DFT results

We ran DFT (r2SCAN) on hexagonal Zn3GdN3 (P63/mmc) and found that its mean Bader basin volume (Gd) is 14.0 Å³, its mean Bader basin volume (Zn) is 11.2 Å³ and its mean Bader basin volume (N) is 13.4 Å³.
We ran r2SCAN+rVV10 on orthorhombic ZrInCuTe3 (Cmcm) and found that its mean Bader basin volume (Cu) is 15.0 Å³, its mean Bader basin volume (In) is 25.9 Å³, its mean Bader basin volume (Zr) is 15.2 Å³ and its mean Bader basin volume (Te) is 35.2 Å³.
When Ti3Ge (Pmmn) is calculated with DFT (r2SCAN), the mean Bader basin volume (Ti) is 13.5 Å³ and the mean Bader basin volume (Ge) is 23.4 Å³.
We ran DFT (r2SCAN) on tetragonal Rh2TiZr3 (P4mm) and found that its mean Bader basin volume (Zr) is 16.8 Å³, its mean Bader basin volume (Ti) is 12.7 Å³ and its mean Bader basin volume (Rh) is 22.6 Å³.